First-principles data

At the r²SCAN with HSE06 band edges level, nitrogen at the oxygen position in yavapaiite-type BaGe(PO4)2 [C2/m] (site 8j at 0.02 0.25 0.32) (remark: further charges may be stable) shows a zero-phonon transition energy for electron capture by the q = 0 defect of 3.82 eV, a lattice reorganization energy λ (e⁻ capture, initial q = 0) of 1.39 eV, a mean phonon energy of the q → q − 1 electron-capture transition with q = 0 of 85 meV, a lower-bound Huang-Rhys factor for capture of an electron by the defect with charge 0 of 16.3, a classical energy barrier to non-radiative electron capture by the defect in charge state 0 of 1.07 eV and an emission peak energy for radiative electron capture in charge state 0 of 2.43 eV. According to DD-RSH-CAM, ruthenium in an interstitial position in α-Al2O3 (remark: further charges may be stable) has a ZPL (h⁺ capture at q = +1) of 6.78 eV, a structural relaxation energy after a defect of charge +1 captures a hole of 1.80 eV, an average phonon energy for hole capture in charge state +1 of 84 meV, a lower limit of the Huang-Rhys parameter for hole capture at q = +1 of 21.5, a classical hole capture barrier from the configuration coordinate diagram (initial charge +1) of 3.44 eV and a PL band maximum ħω_max for radiative capture of a VBM hole in charge state +1 of 4.98 eV.